Calculations on tetragonal La$_{2}$CuZn$_{7}$ (space group P$\bar{4}$m2, tetragonal) with r2SCAN yield an Im ε$_{inter}$ at ħω = 3 eV of 6.3 and an Im ε$_{inter}$ at ħω = 5 eV of 7.4.

Calculations on orthorhombic BaPd$_{2}$In (space group Pmmn, orthorhombic) with r2SCAN yield an Im ε$_{inter}$ at ħω = 0.5 eV of 51, an Im ε$_{inter}$ at ħω = 0.75 eV of 40, an Im ε$_{inter}$ at ħω = 1 eV of 18, an Im ε$_{inter}$ at ħω = 1.25 eV of 14, an Im ε$_{inter}$ at ħω = 1.5 eV of 18 and an Im ε$_{inter}$ at ħω = 2 eV of 9.5.

Calculations on rhombohedral PdCuZn$_{6}$ (space group R$\bar{3}$m, rhombohedral) with r2SCAN yield an Im ε$_{inter}$ at ħω = 3 eV of 14 and an Im ε$_{inter}$ at ħω = 5 eV of 5.3.

Calculations on Li2Mg2PdCuSn2 (space group P-4m2) with r2SCAN yield an Im ε$_{inter}$ at ħω = 0.5 eV of 62, an Im ε$_{inter}$ at ħω = 0.75 eV of 16, an Im ε$_{inter}$ at ħω = 1 eV of 5.3, an Im ε$_{inter}$ at ħω = 1.25 eV of 3.3, an Im ε$_{inter}$ at ħω = 1.5 eV of 3.2 and an Im ε$_{inter}$ at ħω = 2 eV of 7.2.

With r2SCAN, we obtain for hexagonal VCoGa (space group P6$_{3}$/mmc, hexagonal) an Im ε$_{inter}$ at ħω = 0.5 eV of 60, an Im ε$_{inter}$ at ħω = 0.75 eV of 72, an Im ε$_{inter}$ at ħω = 1 eV of 56, an Im ε$_{inter}$ at ħω = 1.25 eV of 42, an Im ε$_{inter}$ at ħω = 1.5 eV of 37 and an Im ε$_{inter}$ at ħω = 2 eV of 21.

With r2SCAN, we obtain for tetragonal Fe$_{2}$Pd$_{3}$Ag (space group P4/mmm, tetragonal) an Im ε$_{inter}$ at ħω = 3 eV of 13 and an Im ε$_{inter}$ at ħω = 5 eV of 5.4.

With r2SCAN, we obtain for rhombohedral ScZrPTe (space group R3m, rhombohedral) an Im ε$_{inter}$ at ħω = 3 eV of 12 and an Im ε$_{inter}$ at ħω = 5 eV of 7.8.

With r2SCAN, we obtain for orthorhombic Ni$_{8}$Ga$_{2}$P (space group Immm, orthorhombic) an Im ε$_{inter}$ at ħω = 3 eV of 9.2 and an Im ε$_{inter}$ at ħω = 5 eV of 7.4.